Calculated properties

With r2SCAN+D3(BJ), we obtain for ZrSnPtS6 (P3m1) (shear strain of +1.5% between the [11-20] and [1-100] directions) a ΔE vs. the undeformed cell of 0.914 meV/atom and a tangential stress of 0.913 GPa.

With vdW-DF2, we obtain for Ag2HgSnS4 (I-42m) (+0.5% uniaxial strain along [001]) a ΔE vs. the undeformed cell of 0.037 meV/atom and a σ (uniaxial, tension positive) of 0.096 GPa.

With mBEEF, we obtain for thortveitite (Sc2Si2O7) (+3% equibiaxial strain in (100)) a ΔE vs. the undeformed cell of 16.48 meV/atom and an average in-plane stress (tensile positive) of 7.663 GPa.

With vdW-DF3-opt1, we obtain for CsHF (C2/m) (+1.5% uniaxial deformation along [100], cell otherwise fixed) a ΔE vs. the undeformed cell of 0.648 meV/atom and a σ (uniaxial, tension positive) of 0.644 GPa.